Simulation summary

Task: estimate the r2SCAN meta-GGA result for As substituting for Sb in Pt2SbSe3 (space group P-3) (1 in 6).
Answer: density of states within about 0.4 eV of the Fermi level 0.365 states/eV per atom

Q: What does GGA-PBEsol give for LaYP2 (space group R-3m)?
A: The density of states within about 0.4 eV of the Fermi level is 0.155 states/eV per atom.

Task: estimate the GGA-PBEsol result for Bi1 Ir1 Sb1 Zr6 (space group #174).
Answer: density of states within about 0.4 eV of the Fermi level 0.819 states/eV per atom and energy of mixing from Zr6IrSb2 and Zr6IrBi2 in the P-62m structure -1.111 meV/atom

Q: What does DFT-LDA give for O2 V1 (space group #2)?
A: The density of states within about 0.4 eV of the Fermi level is 0.450 states/eV per atom, the spin polarisation near the Fermi level is 90.87 % and the largest spin moment on one atom is 1.752 μB.

Task: estimate the MN12-L result for a neutral Mg-on-Ti antisite (site 3 of 3) in MgTi5Ni6 (space group C2/m) (24-atom cell).
Answer: density of states within about 0.4 eV of the Fermi level 0.785 states/eV per atom

Task: estimate the mBEEF result for P2 Rh5 Y2 (space group #123).
Answer: density of states within about 0.4 eV of the Fermi level 0.435 states/eV per atom

Task: estimate the WC result for Ag1 Ti4 Zn1 (space group #123).
Answer: density of states within about 0.4 eV of the Fermi level 0.836 states/eV per atom

Q: What does r2SCAN meta-GGA give for Ga6 In1 N4 Sb3 (space group #8)?
A: The density of states within about 0.4 eV of the Fermi level is 0.210 states/eV per atom.

Q: What does r2SCAN meta-GGA give for a neutral Ru antisite on the vanadium site (Ru(V)) (next to 2 Ru and 6 V) in Ru1 V7 (space group #229) (supercell of 32 atoms)?
A: The density of states within about 0.4 eV of the Fermi level is 1.170 states/eV per atom.

Q: What does r2SCAN meta-GGA give for Cu3 Ga2 Mg1 (space group #194)?
A: The density of states within about 0.4 eV of the Fermi level is 0.274 states/eV per atom.

Q: What does r2SCAN meta-GGA give for Pd1 Pt1 Si2 (space group #26)?
A: The density of states within about 0.4 eV of the Fermi level is 0.242 states/eV per atom.

Task: estimate the r2SCAN+rVV10 result for Zn substituting for Cu (Zn(Cu)) (site 1 of 2) in Al2 Cu2 Ir1 Ni1 Ti2 (space group #115) (on 1 of 8 sublattice sites).
Answer: density of states within about 0.4 eV of the Fermi level 0.514 states/eV per atom